Calculated properties

LaClAt2 (space group #160), under biaxial strain of +3% in the (0001) plane | r2SCAN+D3(BJ) | hole effective mass (harmonic mean over directions): 0.533 m₀ | strain energy E_s: 15.95 meV atom⁻¹ | avg. in-plane stress (+ = tension): 2.096 GPa